At the r²SCAN+rVV10 level, 5-layer WSe2 with AbA BaB AcA CbC BcB stacking (sites labeled bottom to top, uppercase for anions and lowercase for cations) (remark: not checked against measurements) shows a site-averaged electrostatic potential difference φ_2 − φ_1 (layers indexed bottom to top) of 6.8 mV, a number of electrons transferred per unit area from layer 1 to layer 2 above it of -0.11 ×10¹² cm⁻², a site-averaged electrostatic potential difference φ_3 − φ_2 (layers indexed bottom to top) of -47.6 mV, a number of electrons transferred per unit area from layer 2 to layer 3 above it of 1.44 ×10¹² cm⁻², a site-averaged electrostatic potential difference φ_4 − φ_3 (layers indexed bottom to top) of -48.2 mV and a number of electrons transferred per unit area from layer 3 to layer 4 above it of 1.44 ×10¹² cm⁻².
According to r²SCAN+rVV10, a 5-layer stack of MoS2 in AbA BcB CaC AbA BcB stacking (sites lettered from the bottom, anions in capitals) (remark: not checked against measurements) has a site-averaged electrostatic potential difference φ_2 − φ_1 (layers indexed bottom to top) of -46.9 mV, a number of electrons transferred per unit area from layer 1 to layer 2 above it of 1.68 ×10¹² cm⁻², a site-averaged electrostatic potential difference φ_3 − φ_2 (layers indexed bottom to top) of -56.1 mV, a number of electrons transferred per unit area from layer 2 to layer 3 above it of 1.77 ×10¹² cm⁻², a site-averaged electrostatic potential difference φ_4 − φ_3 (layers indexed bottom to top) of -56.7 mV and a number of electrons transferred per unit area from layer 3 to layer 4 above it of 1.77 ×10¹² cm⁻².
At the HSE06 on r²SCAN+rVV10 geometries level, a 3-layer stack of WSi2N4 in AbBcBbA BaAcAaB AbBcBbA stacking (sites labeled bottom to top, uppercase for anions and lowercase for cations) (remark: not checked against measurements) shows a site-averaged electrostatic potential difference φ_2 − φ_1 (layers indexed bottom to top) of 5.9 mV and a site-averaged electrostatic potential difference φ_3 − φ_2 (layers indexed bottom to top) of -5.9 mV.
According to rev-vdW-DF2 with spin-orbit coupling, a 4-layer stack of InSe in AbbA BaaB AbbA BaaB stacking (sites lettered from the bottom, anions in capitals) (remark: not checked against measurements) has a site-averaged electrostatic potential difference φ_2 − φ_1 (layers indexed bottom to top) of 19.1 mV, a site-averaged electrostatic potential difference φ_3 − φ_2 (layers indexed bottom to top) of 0.0 mV and a site-averaged electrostatic potential difference φ_4 − φ_3 (layers indexed bottom to top) of -19.1 mV.
At the rev-vdW-DF2 with spin-orbit coupling level, a 5-layer stack of BN in Ab Ca Bc Cb Ba stacking (sites labeled bottom to top, uppercase for anions and lowercase for cations) (remark: not checked against measurements) shows a site-averaged electrostatic potential difference φ_2 − φ_1 (layers indexed bottom to top) of -108.2 mV, a site-averaged electrostatic potential difference φ_3 − φ_2 (layers indexed bottom to top) of -137.0 mV, a site-averaged electrostatic potential difference φ_4 − φ_3 (layers indexed bottom to top) of -1.4 mV and a site-averaged electrostatic potential difference φ_5 − φ_4 (layers indexed bottom to top) of 105.0 mV.
At the DFT (LDA) level, a 5-layer stack of WS2 in AbA CaC AbA BcB CaC stacking (sites lettered from the bottom, anions in capitals) (remark: not checked against measurements) shows a site-averaged electrostatic potential difference φ_2 − φ_1 (layers indexed bottom to top) of 90.4 mV, a site-averaged electrostatic potential difference φ_3 − φ_2 (layers indexed bottom to top) of -78.0 mV, a site-averaged electrostatic potential difference φ_4 − φ_3 (layers indexed bottom to top) of -78.4 mV and a site-averaged electrostatic potential difference φ_5 − φ_4 (layers indexed bottom to top) of -91.0 mV.
At the rev-vdW-DF2 with spin-orbit coupling level, a 4-layer stack of H-MoTe2 in AbA CaC AcA CaC stacking (sites labeled bottom to top, uppercase for anions and lowercase for cations) (remark: not checked against measurements) shows a site-averaged electrostatic potential difference φ_2 − φ_1 (layers indexed bottom to top) of 63.4 mV, a site-averaged electrostatic potential difference φ_3 − φ_2 (layers indexed bottom to top) of 1.8 mV and a site-averaged electrostatic potential difference φ_4 − φ_3 (layers indexed bottom to top) of -8.2 mV.
According to rev-vdW-DF2, a 5-layer stack of MoSe2 in AbA CaC AbA CaC AbA stacking (sites lettered from the bottom, anions in capitals) (remark: not checked against measurements) has a site-averaged electrostatic potential difference φ_2 − φ_1 (layers indexed bottom to top) of 61.4 mV, a site-averaged electrostatic potential difference φ_3 − φ_2 (layers indexed bottom to top) of -49.9 mV, a site-averaged electrostatic potential difference φ_4 − φ_3 (layers indexed bottom to top) of 49.9 mV and a site-averaged electrostatic potential difference φ_5 − φ_4 (layers indexed bottom to top) of -61.4 mV.